DFT results

CdSe in P6₃mc, intrinsic I1 fault on the (0001) plane; HSE06 on r2SCAN geometries; step in an electron's potential energy across the fault (going towards the cation face): -0.028 eV
BN in F4̄3m, (111) ISF, εzz = −3% (z ∥ plane normal), enthalpy at the corresponding fixed σzz; LDA on r2SCAN geometries; step in an electron's potential energy across the fault (going towards the cation face): 0.088 eV
AlAs in F-43m, twin lamella three spacings thick on (111), both faces together; HSE06 on r2SCAN geometries; step in an electron's potential energy across the fault (going towards the cation face): 0.052 eV
InN in P6₃mc, intrinsic I1 fault on the (0001) plane; HSE06 on r2SCAN geometries; step in an electron's potential energy across the fault (going towards the cation face): -0.118 eV
CdTe in F4̄3m, 3-layer microtwin on (111), both interfaces combined; LDA on r2SCAN geometries; step in an electron's potential energy across the fault (going towards the cation face): 0.004 eV
InSb in F4̄3m, (111) coherent twin boundary, rotational twin, out-of-plane strain of −3%, with the work done against the resulting stress, held constant, included; HSE06 on r2SCAN geometries; step in an electron's potential energy across the fault (going towards the cation face): 0.003 eV
InAs in F4̄3m, (111) coherent twin boundary, ortho-twin, ε∥ = −2% (biaxial); HSE06 on r2SCAN geometries; step in an electron's potential energy across the fault (going towards the cation face): 0.007 eV
GaAs in F-43m, intrinsic stacking fault on (111), under 2% tensile biaxial strain in the plane; HSE06 on r2SCAN geometries; step in an electron's potential energy across the fault (going towards the cation face): 0.014 eV
SiC in P6₃mc, intrinsic I1 fault on the (0001) plane; LDA on r2SCAN geometries; step in an electron's potential energy across the fault (going towards the cation face): -0.126 eV
BP in F4̄3m, (111) ISF; HSE06 on r2SCAN geometries; step in an electron's potential energy across the fault (going towards the cation face): -0.101 eV
AlN in P6₃mc, deformation-type intrinsic stacking fault (I2) on (0001), 2% biaxial tensile strain in the plane; LDA on r2SCAN geometries; step in an electron's potential energy across the fault (going towards the cation face): -0.701 eV
ZnS in F-43m, coherent twin boundary on (111), a rotation twin, under 2% tensile biaxial strain in the plane; HSE06 on r2SCAN geometries; step in an electron's potential energy across the fault (going towards the cation face): 0.028 eV
GaSb in F-43m, coherent twin boundary on (111), a rotation twin, under 2% tensile biaxial strain in the plane; LDA on r2SCAN geometries; step in an electron's potential energy across the fault (going towards the cation face): -0.002 eV
InP in F4̄3m, 3-layer microtwin on (111), both interfaces combined; PBEsol on r2SCAN geometries; step in an electron's potential energy across the fault (going towards the cation face): 0.023 eV
BAs in F4̄3m, (111) ISF; PBEsol on r2SCAN geometries; step in an electron's potential energy across the fault (going towards the cation face): -0.061 eV
ZnTe in F4̄3m, (111) coherent twin boundary, twin related by rotation about the plane normal, not by reflection; LDA on r2SCAN geometries; step in an electron's potential energy across the fault (going towards the cation face): -0.014 eV
AlSb in F4̄3m, (111) coherent twin boundary, rotational twin, out-of-plane strain of −3%, with the work done against the resulting stress, held constant, included; HSE06 on r2SCAN geometries; step in an electron's potential energy across the fault (going towards the cation face): 0.008 eV
GaN in P6₃mc, cubic stacking inclusion, four layers thick, on (0001), both interfaces combined; HSE06 on r2SCAN geometries; step in an electron's potential energy across the fault (going towards the cation face): -0.409 eV
CdS in P6₃mc, deformation-type intrinsic stacking fault (I2) on (0001), 2% biaxial tensile strain in the plane; LDA on r2SCAN geometries; step in an electron's potential energy across the fault (going towards the cation face): -0.105 eV
BeO in P6₃mc, deformation-type intrinsic stacking fault (I2) on (0001), ε⊥ = +3% (tension positive), energies as enthalpies at the resulting constant normal stress; HSE06 on r2SCAN geometries; step in an electron's potential energy across the fault (going towards the cation face): -0.196 eV